ordered Mg0.25Hg0.25Zn0.5Se0.75S0.25 (Cm)
functional: OFR2
mean atomic volume: 23.9 Å^3/atom

BeCN2 (I-4m2)
functional: r2SCAN+rVV10
mean atomic volume: 9.4 Å^3/atom

Ti3CN2 (100) (P4/nmm), film 4.5 angstroms in thickness
functional: PBEsol
E_vac − EF: 3.59 eV

CaB2S4 (Cccm)
functional: HSE06
theoretical largest energy gap near the Fermi level: 3.278 eV
theoretical energy of the lowest unoccupied state relative to the highest occupied state: 3.278 eV

AlAgRuTi (I-4m2)
functional: PBEsol
remark: without LO-TO splitting
highest phonon wavenumber at q = 0 (without LO–TO splitting): 323 cm-1

AlGa2Pd4Ca (10-10) (R-3m), film 5.0 angstroms in thickness
functional: HSE06
remark: doubtful
N(E) within ~0.2 eV of EF: 0.283 states/eV per atom

Fe3Ti2Zr (P4/mmm), neutral Fe vacancy defect (next to 6 Fe, 4 Ti and 4 Zr), relative to the pure elements, supercell of 54 atoms
functional: AM05
remark: doubtful: it includes the strain energy of another functional's geometry
energy of formation: 1.48 eV

AgCrY2C (P4/mmm), Zr substituting for Y, substituted fraction x = 1/12
functional: PBEsol
N(E) within ~0.4 eV of EF: 0.607 states/eV per atom
spin polarization ratio near the Fermi energy: -18.83 %
cell spin magnetic moment: 13.32 μ_B
maximum atom-resolved spin moment: 1.929 μ_B

CrAu8 (I4/mmm), (100) surface, 8.6 Å film
functional: PBEsol
N(E) within ~0.2 eV of EF: 0.393 states/eV per atom
spin polarization ratio near the Fermi energy: 20.39 %
maximum atom-resolved spin moment: 3.637 μ_B

PdRhTi4 (P4/mmm)
functional: rev-vdW-DF2
N(E) within ~0.4 eV of EF: 0.746 states/eV per atom

Nb2ScYO8 (P2)
functional: PBEsol
reciprocal of the direction-averaged inverse hole effective mass: 2.247 mₑ

Ru5Hf4Y (P4/mmm)
functional: N12
remark: doubtful: it includes the strain energy of another functional's geometry
formation energy per atom: -0.70 eV per atom

Cu4RuTa (F-43m)
functional: HSE06
theoretical Eg: 0.00 eV

rocksalt YS (001), film 10.9 angstroms in thickness
functional: HSE06
N(E) within ~0.2 eV of EF: 0.440 states/eV per atom

Rh2YAs2 (P4/nmm)
functional: PET-MAD-S 1.6 (machine-learned potential)
bulk modulus K: 146 GPa

Sn4InCu2Au (P-3m1), Pt substituting for Cu, substituted fraction x = 1/8
functional: SCAN
remark: doubtful: it includes the strain energy of another functional's geometry
energy of substitution: -1.39 eV

SnCuO3 (Pmma)
functional: rev-vdW-DF2
formation energy per atom: -1.17 eV per atom

Ga5AuTi6 (001) (Immm), film 5.9 angstroms in thickness
functional: HSE06
theoretical Eg: 0.00 eV

La3Pt2In3 (P-62m), Gd substituting for La, 1 in 9
functional: HSE06
N(E) within ~0.4 eV of EF: 0.512 states/eV per atom
spin polarization ratio near the Fermi energy: -0.80 %
cell spin magnetic moment: 7.329 μ_B
maximum atom-resolved spin moment: 7.134 μ_B

MgSr2S3 (10-10) (P-3m1), film 10.5 angstroms in thickness
functional: r2SCAN
conduction band minimum below the vacuum level: 2.63 eV

LiNbO3-type ZnGeO3 (R3c), Cu substituting for Zn, 1 in 8
functional: MACE-MPA-0 (machine-learned potential)
energy of substitution: 2.18 eV

In2Bi2Sb2Te9, Mg substituting for Bi in a sheet, substituted fraction x = 1/4
functional: vdW-DF-cx
remark: doubtful: it includes the strain energy of another functional's geometry
energy of substitution: -0.72 eV

orthorhombic Sb2Se3 (Pnma), sheet, 1 layer
functional: r2SCAN+D4
conduction band minimum below the vacuum level: 4.33 eV
experiment: Sb2Se3 (Pnma): electron affinity 4.15 eV

Co5PdCu2O2 (I4/mmm)
functional: r2SCAN
N(E) within ~0.4 eV of EF: 0.612 states/eV per atom
spin polarization ratio near the Fermi energy: -54.26 %
maximum atom-resolved spin moment: 1.757 μ_B